Calculations on WMo3S8 (Pmm2) with rev-vdW-DF2 yield a volume of 17.9 Å³/atom.